Simulation summary

Cu2Ho2O2SeS (space group P4mm, tetragonal) by r2SCAN => in-plane (ab) electron effective mass 0.29 m₀, effective electron mass in the c direction 0.49 m₀
HfNaCsBr6 (space group P-31c, trigonal) by r2SCAN+rVV10 => in-plane (ab) electron effective mass 4.5 m₀, effective electron mass in the c direction 11 m₀
PdK3F6 (space group P21/c, monoclinic) by r2SCAN => me* at 2° from the ab-plane normal 9.5 m₀, electron effective mass along b 18 m₀, me* at 2° from a 22 m₀
Be4K10O9 (space group P-1, triclinic) by r2SCAN => effective electron mass at 18° to the b* axis 0.45 m₀, electron effective mass me* at 15° to [10−1] 0.48 m₀, electron effective mass me* at 29° to [1−10] 0.51 m₀
EuKPS4 (space group P21/m, monoclinic) by r2SCAN+rVV10 => electron effective mass along b 0.61 m₀, me* at 20° from a 0.89 m₀, electron effective mass me* at 4° to [101] 2.0 m₀
NpZnPb2O8 (space group Cmmm, orthorhombic) by r2SCAN => effective electron mass in the c direction 0.99 m₀, effective electron mass in the a direction 2.5 m₀, electron effective mass along b 2.8 m₀
Li3HoEr2Te6 (space group C2/m) by r2SCAN+rVV10 => effective electron mass in the a direction 0.35 m₀, electron effective mass along b 0.36 m₀, effective mass of electrons along the ab-plane normal 0.49 m₀
KTP-type AgTiO5P by r2SCAN => electron effective mass along b 9.8 m₀, effective electron mass in the c direction 13 m₀